DFT results

According to dielectric-dependent range-separated hybrid r2SCAN, oxygen substituting for selenium in a free-standing black-phosphorus-like puckered GeSe monolayer (remark: the defect holds the carrier little better than the perfect sheet does; one charge is never the lowest in HSE06 (negative U); such values missed their lab check) has a (0/-) acceptor level above the valence band of 2.25 eV, a (0/-) acceptor level below the conduction band of 0.40 eV and a CTL (0/-1) w.r.t. vacuum of -3.26 eV.